DFT results

Task: estimate the DFT-PBEsol result for W in place of Cu at a Σ5 symmetric tilt grain boundary in FCC Cu (boundary plane (310), tilt axis [001]) (0 K tensile test normal to the grain boundary with no lateral cell relaxation, one W atom for every 0.20 nm² of boundary, 40-site bicrystal model measuring 3.6 Å in its narrowest direction with a boundary every 12 Å) (remark: not checked against measurements).
Answer: theoretical tensile strength change compared with the solute-free boundary 26.5 %